At the r2SCAN meta-GGA level, the (10-11) La2 Zn17 surface (No. 166) (slab: large) shows a r2SCAN-calculated hydrogen adsorption energy ΔE_H of -0.34 eV, a r2SCAN-calculated sulfur adsorption energy ΔE_S of -2.06 eV and an E_ads(H) − E_ads(S) (r2SCAN) of 1.72 eV.
At the r²SCAN+U level, Ge2 Mn1 O6 (No. 136) shows a net spin moment of 0.33 μB per atom.
At the r²SCAN+rVV10 level, Au1 In1 Pd4 (No. 123) shows a ΔEf of -0.36 eV per atom.
According to r2SCAN meta-GGA, the (102) Ge2 Mg1 O7 Sr2 surface (No. 113) has a specific surface energy of 1.07 J/m^2.
According to r2SCAN meta-GGA, the (102) Hf5 Si4 surface (No. 92) has a specific surface energy of 2.17 J/m^2.
At the r2SCAN meta-GGA level, Mg15PtHf8O32 (P1) shows a calculated density of 5.81 g/cm3, an E_hull (compound itself excluded from the hull) of 123 meV/atom and a cohesive energy of 6.21 eV per atom.
At the r2SCAN meta-GGA level, BaNiTeO6 (P312) shows an atomic volume of 14.3 Å3/atom.
According to r2SCAN meta-GGA, the (102) Cu1 Si1 Zr4 surface (No. 124) has an E_vac − EF of 3.48 eV.